Computed values

Fe2PdNi9 [Cmmm]; TPSS (remark: doubtful: it includes the strain energy of another functional's geometry); formation energy -0.04 eV per atom
Ag (silver); PET-OMAD-S (machine-learned potential); Hill-averaged shear modulus GH 40.62 GPa; polycrystalline Young's modulus (Hill) 108.8 GPa; elastic stiffness constant C11 148.2 GPa; elastic stiffness constant C12 94.59 GPa; elastic stiffness constant C44 53.70 GPa; Poisson's ratio from the Hill-averaged bulk and shear moduli 0.339 [experimental value: shear modulus = 28 GPa (fcc), Young's modulus = 82.7 GPa (isotropic), C11 = 124 GPa (A1, single crystal, 298 K, adiabatic), C12 = 93.4 GPa (A1, single crystal, 298 K, adiabatic), C44 = 46.1 GPa (A1, single crystal, 298 K, adiabatic), Poisson's ratio = 0.37 (fcc, annealed)]
SrBaZr2O6 [Fm-3m]; r2SCAN+rVV10 (remark: doubtful: it includes the strain energy of another functional's geometry); energy difference ΔE with respect to the Amm2 ordered configuration 3.351 meV per atom
Sr3ZrSn2O9 [Cmmm]; PBE; density ρ 5.767 g/cm^3; mean nearest-neighbour distance 2.220 Å; lattice parameter along the a axis 5.834 Å; b 17.50 Å; unit-cell parameter c 4.147 Å; average Sr-site bond length (12 nearest neighbors) 2.923 Å
W3TaS4Se4 [P-6m2]; PBE (remark: doubtful: it includes the strain energy of another functional's geometry); formation energy -0.72 eV per atom
PbHfH6 [C2/m]; PET-MAD-S 1.6 (machine-learned potential); lowest q = 0 optical phonon frequency ν_opt (minus sign if imaginary) -469.6 cm-1
Sn3S2Se4, sheet, +0.8% biaxial strain in its plane; optB88-vdW (remark: doubtful); IP 6.29 eV
MgHgZnO3 [P3m1]; PBEsol; formation energy -1.43 eV per atom
Cs2Zn3ZrF12 [R-3m]; LDA; conduction-band effective mass 0.52 m0
ordered CoGe0.625Si0.375 [R3], at p = 3 GPa; LAK; electronic density of states near the Fermi level (within about 0.4 eV) 0.405 states/eV per atom
Sc2GaAlO6 [R3]; PBE; density ρ 4.462 g/cm^3; mean nearest-neighbour distance 1.952 Å; lattice parameter along the a axis 5.163 Å; unit-cell parameter c 13.67 Å; average Ga-site bond length (6 nearest neighbors) 2.043 Å
MgCd2ZnSe4 [Cm]; MACE-MPA-0+D3(BJ) (machine-learned potential); Hill-averaged shear modulus GH 15.03 GPa; polycrystalline Young's modulus (Hill) 40.90 GPa
Ba3Ag2 [R-3], +1% uniaxial strain along [11-20]; PBEsol; lattice parameter along the a axis 10.33 Å; unit-cell parameter c 18.94 Å; density ρ 5.330 g/cm^3; mean nearest-neighbour distance 3.228 Å; shortest Ba–neighbor distance in the first coordination shell 3.364 Å; longest Ba–neighbour distance in the first coordination sphere 4.049 Å
cotunnite hafnium oxide [Pnma], -2.25% equibiaxial strain in (100), other strain components zero; PBE; strain-induced change in total energy 17.84 meV per atom; average in-plane stress (tensile positive) -13.36 GPa
1T-hafnium disulfide [P-3m1]; r2SCAN; calculated direct band gap 2.144 eV
AlBN2 [P-4m2]; PBE; lowest q = 0 optical phonon frequency ν_opt (minus sign if imaginary) 425.7 cm-1; mean clamped-ion dielectric constant 4.825; static refractive index n(0) averaged over directions 2.197; birefringence (ne − no) 0.004
Mn3Al [I4/mmm], -1% biaxial strain parallel to (001); r2SCAN; volume 13.2 Å^3/atom
Sr3ZnHF7 [Amm2]; PBEsol; formation energy -3.06 eV per atom
one-dimensional long-period superstructure PdCu3 [P4/mmm]; PBEsol; electronic density of states near the Fermi level (within about 0.4 eV) 0.299 states/eV per atom
Li2PdI6 [I4/mmm]; BLYP (remark: doubtful: it includes the strain energy of another functional's geometry); formation energy -0.42 eV per atom
CaSrNF [R3m], +0.5% biaxial strain parallel to (0001); r2SCAN; strain-induced change in total energy 0.317 meV per atom; average in-plane stress (tensile positive) 0.764 GPa
Zr2MoRh3 [R-3m], +3% biaxial strain in the (0001) plane, other dimensions held; PBEsol; electronic density of states near the Fermi level (within about 0.2 eV) 1.007 states/eV per atom
rock-salt PbTe [Fm-3m], +1.5% uniaxial strain along [111]; PBE; strain-induced change in total energy 0.926 meV per atom; longitudinal stress in uniaxial tension (+) or compression (−) 0.576 GPa
ordered Si1.5Sn0.5C [I-4m2], at p = 5 GPa; PBEsol; electronic density of states near the Fermi level (within about 0.2 eV) 0.261 states/eV per atom
Au3Ag3Sn2 [Pmm2]; PBE (remark: doubtful: it includes the strain energy of another functional's geometry); formation energy 0.06 eV per atom
TiCrN2 [Pmm2]; PBEsol; electronic density of states near the Fermi level (within about 0.2 eV) 0.189 states/eV per atom; average vF 2.466 10⁵ m/s
TaNbV3Mn [R3m]; PBE; electronic density of states near the Fermi level (within about 0.2 eV) 0.498 states/eV per atom
V3PdCd8 [P4/mmm]; PBE (remark: not the ground state); volume 19.4 Å^3/atom
Ag4CuInSn2 [Pm], -3% biaxial strain in the (010) plane; r2SCAN; lattice parameter along the a axis 5.655 Å; b 4.729 Å; unit-cell parameter c 5.701 Å; density ρ 9.228 g/cm^3; mean nearest-neighbour distance 2.773 Å; shortest Cu–neighbor distance in the first coordination shell 2.680 Å
TiWCN [R3m], at p = 6 GPa; PBE; electronic density of states near the Fermi level (within about 0.2 eV) 0.333 states/eV per atom; average vF 6.252 10⁵ m/s
In3GaPAs3 [Pmm2]; PBEsol; longest Ga–neighbour distance in the first coordination sphere 2.491 Å
Hf3Ta2NbC6 [C2/m]; PET-MAD-S 1.6 (machine-learned potential); bulk elastic modulus 242 GPa